DFT results

compound	space group	system	method	remark	²⁷Al Fermi contact coupling A_iso [MHz]	²⁷Al anisotropic hyperfine constant b (A∥ = a + 2b) [MHz]
α-Al2O3	R-3c	Ca on Al's site next to Ge on Al's site, charge -1, spin 1/2, about C3 symmetry, nucleus: Al with 6 O at 1.82 to 1.99 Å, 2.83 Å from the atom with the most spin, mean of 3 alike	HSE06 hybrid DFT	this charge is never the stable one; the isotropic part lacks core polarization	-4.20	0.48